Computed values

| Crystal | Symmetry | Theory | Formation energy per atom [eV/atom] | expt. |
|---|---|---|---|---|
| CdZn | No. 62 | r2SCAN | 0.08 | - |
| KNa₂ | No. 194 | r2SCAN | 0.00 | formation enthalpy -3.13 kJ/mol (C14) |